First-principles data

* Ga2Ca6O [P21/c]: r²SCAN resistivity times mean free path along worst axis 44.2 ×10⁻¹⁶ Ω m², spin polarisation of current -96 %
* Rb2BiWO4(PO4) [Ibca]: r²SCAN gap slope with pressure -6.3 meV/GPa, calculated gap slope with log volume 0.31 eV, hydrostatic bulk modulus 49.8 GPa